Computed values

Compound  Space group  System  Theory  Remark  Result
beta-gallia  C2/m, monoclinic  Zn_Ga–Ca_Ga pair, charge -1, spin 1/2, on the Ga site with 4 O at a mean 1.84 Å and the Ga site with 6 O at a mean 2.00 Å, about C1 symmetry, nucleus: Ca with 6 O at 2.18 to 2.32 Å, part of the defect, 2.24 Å from the atom with the most spin  hybrid DFT (HSE06)  -  quadrupole coupling eQVzz/h of ⁴³Ca 3.07 MHz; field-gradient asymmetry η 0.66; net spin on the atom (in its Voronoi cell) -0.003 electrons; net s spin on the atom (in its PAW sphere) -0.001 electrons; net d spin on the atom (in its PAW sphere) -0.002 electrons
monoclinic zirconium oxide  P21/c, monoclinic  Ti_Zr–Ca_Zr pair, charge -1, spin 1/2, about C1 symmetry, nucleus: Ca with 7 O at 2.20 to 2.56 Å, part of the defect, 4.54 Å from the atom with the most spin  hybrid DFT (HSE06)  this charge is never the stable one  quadrupole coupling eQVzz/h of ⁴³Ca -4.67 MHz; field-gradient asymmetry η 0.72; net spin on the atom (in its Voronoi cell) 0.006 electrons; net s spin on the atom (in its PAW sphere) 0.001 electrons; net p spin on the atom (in its PAW sphere) 0.001 electrons; net d spin on the atom (in its PAW sphere) 0.001 electrons
monoclinic hafnium dioxide  P21/c, monoclinic  V_O–Ca_Hf pair, charge -1, spin 1/2, on the O site with 3 Hf at a mean 2.08 Å, about C1 symmetry, nucleus: Ca with 6 O at 2.18 to 2.35 Å, part of the defect, 4.01 Å from the atom with the most spin  hybrid DFT (HSE06)  -  quadrupole coupling eQVzz/h of ⁴³Ca -4.81 MHz; field-gradient asymmetry η 0.53; net spin on the atom (in its Voronoi cell) 0.124 electrons; net s spin on the atom (in its PAW sphere) 0.009 electrons; net p spin on the atom (in its PAW sphere) 0.004 electrons; net d spin on the atom (in its PAW sphere) 0.018 electrons
α-Al2O3  R-3c  Ca on Al's site next to Zr on Al's site, charge +2, spin 1, about C1 symmetry, nucleus: Ca with 6 O at 2.06 to 2.37 Å, part of the defect, 4.08 Å from the atom with the most spin  r2SCAN on HSE06 geometries  -  quadrupole coupling eQVzz/h of ⁴³Ca 4.48 MHz; net spin on the atom (in its Voronoi cell) 0.030 electrons
wurtzite GaN  P63mc  Ca on Ga's site next to interstitial H, charge +1, spin 1/2, about C1 symmetry, nucleus: Ca with 4 N at 2.20 to 2.28 Å, part of the defect, 2.28 Å from the atom with the most spin  r2SCAN on HSE06 geometries  -  quadrupole coupling eQVzz/h of ⁴³Ca -2.10 MHz; net spin on the atom (in its Voronoi cell) 0.033 electrons
bixbyite yttrium(III) oxide  -  N_O–Ca_Y pair, charge +2, spin 1, on the Y site with 6 O at a mean 2.28 Å, about C1 symmetry, nucleus: Ca with 5 O at 2.22 to 2.39 Å and 1 N at 2.45 Å, part of the defect, 2.45 Å from the atom with the most spin  PBEsol on HSE06 geometries  -  quadrupole coupling eQVzz/h of ⁴³Ca -5.88 MHz; net spin on the atom (in its Voronoi cell) 0.029 electrons
wurtzite AlN  P63mc  Ca on Al's site next to Sc on Al's site, charge 0, spin 1/2, about C1 symmetry, nucleus: Ca with 4 N at 2.18 to 2.23 Å, part of the defect, 2.23 Å from the atom with the most spin  r2SCAN on HSE06 geometries  -  quadrupole coupling eQVzz/h of ⁴³Ca -3.60 MHz; net spin on the atom (in its Voronoi cell) 0.046 electrons